## dissociation of adsorbed CH3OH into CH3O* and H* on Ru(10-15) carrying 0.6 p-cymene per nm², 1.69 nm² cell, cymene: p-cymene
RPBE//rev-vdW-DF2 results
remark: the search may have missed a lower arrangement of the layer
activation barrier from the adsorbed reactant: 0.76 eV
reverse activation barrier from the separately adsorbed products: 1.61 eV

## decomposition of surface-bound CH2CH(CH2)O to surface-bound CH2CH(CH)O and hydrogen adatom on Ir(100)
optB88-vdW//rev-vdW-DF2 results
remark: the same calculation in rev-vdW-DF2 missed its lab check
activation barrier from the adsorbed reactant: 0.69 eV

## the reaction CH3OH* → CH2OH* + H* on Rh(111) precovered with 3.0 PF3 per nm², 1.01 nm² cell
RPBE//rev-vdW-DF2 results
activation barrier from the adsorbed reactant: 0.87 eV
reverse activation barrier from the separately adsorbed products: 0.73 eV
energy of the transition state less that on the clean surface, both relative to the gas: -0.02 eV